First-principles data

## YZnAsO [#129], point defect Mg_Y
HSE06 results
transition level above valence band (0/-1): 0.00 eV
transition level below conduction band (0/-1): 1.79 eV